Cu3GaS4 in I-42m was studied in r²SCAN+rVV10, where its density ρ equals 4.55 g/cc, its E_compound − E_competing phases equals 1 meV/atom, its cohesive energy of the solid equals 3.98 eV/atom and its electronic density of states at the Fermi level N(EF) equals 0.72 per eV per atom.
PdSi31B16P16 in C2 was studied in r²SCAN, where its density ρ equals 2.80 g/cc, its E_compound − E_competing phases equals 83 meV/atom and its cohesive energy of the solid equals 4.89 eV/atom.
Cu4Mo5O17 in P-1 was studied in r²SCAN+U, where its density ρ equals 5.34 g/cc and its E_compound − E_competing phases equals 23 meV/atom.
Within r²SCAN+D4, HgC4N2H4Br2 in C2/m is found to have a density ρ of 3.92 g/cc and an E_compound − E_competing phases of 248 meV/atom.